Calculated properties

Lu$_{11}$Y$_{5}$O$_{24}$ in C2, #5 was studied in r2SCAN, where its energy above the hull (EAH) equals 2 meV atom⁻¹, its cohesive energy equals 7.27 eV atom⁻¹ and its D$_{calc}$ equals 8.05 g/cm3.

Electrons in Y$_{4}$Ti$_{3}$O$_{12}$ in P$\bar{1}$, #2 was studied in HSE06 + spin-orbit coupling (remark: The electrons are so heavy that they may hop rather than move in bands, which the calculation assumes), where its maximum power factor per unit relaxation time (PF/τ) at 300 K equals 4.0 ×10¹⁰ W/(m K² s), its maximum power factor per unit relaxation time (PF/τ) at 600 K equals 4.2 ×10¹⁰ W/(m K² s) and its maximum power factor per unit relaxation time (PF/τ) at 900 K equals 4.0 ×10¹⁰ W/(m K² s).